Calculated properties

[PET-MAD, harmonic (on a structure that the potential relaxed and DFT didn't)] CsRbK4O3 in I4mm: lowest optical phonon at Γ (negative if imaginary) by a learned potential = 31 cm⁻¹, highest phonon at Γ without the LO shift by a learned potential = 339 cm⁻¹, lowest phonon among the waves that double the cell (negative if imaginary) by a learned potential = -30 cm⁻¹, most imaginary phonon (negative, or 0 if there is none) by a learned potential = -30 cm⁻¹, top of the phonon spectrum by a learned potential = 360 cm⁻¹
[a learned potential, harmonic, on a structure that the potential relaxed and DFT didn't] ReO2Cl2 in C2/m: lowest optical phonon at Γ (negative if imaginary) by a learned potential = 49 cm⁻¹, highest phonon at Γ without the LO shift by a learned potential = 1027 cm⁻¹, lowest phonon among the waves that double the cell (negative if imaginary) by a learned potential = 24 cm⁻¹, most imaginary phonon (negative, or 0 if there is none) by a learned potential = 0 cm⁻¹, top of the phonon spectrum by a learned potential = 1034 cm⁻¹, mean phonon frequency by a learned potential = 305 cm⁻¹
[PET-MAD, harmonic (on a structure that the potential relaxed and DFT didn't)] NaBaSb in P6_3/mmc: lowest optical phonon at Γ (negative if imaginary) by a learned potential = -1 cm⁻¹, highest phonon at Γ without the LO shift by a learned potential = 209 cm⁻¹, lowest phonon among the waves that double the cell (negative if imaginary) by a learned potential = -49 cm⁻¹, most imaginary phonon (negative, or 0 if there is none) by a learned potential = -49 cm⁻¹, top of the phonon spectrum by a learned potential = 214 cm⁻¹
[a learned potential, harmonic, on a structure that the potential relaxed and DFT didn't] RbMn3CrO8 in P-3m1, element: Rb: lowest optical phonon at Γ (negative if imaginary) by a learned potential = 41 cm⁻¹, highest phonon at Γ without the LO shift by a learned potential = 628 cm⁻¹, lowest phonon among the waves that double the cell (negative if imaginary) by a learned potential = 19 cm⁻¹, most imaginary phonon (negative, or 0 if there is none) by a learned potential = 0 cm⁻¹, top of the phonon spectrum by a learned potential = 672 cm⁻¹, mean phonon frequency by a learned potential = 405 cm⁻¹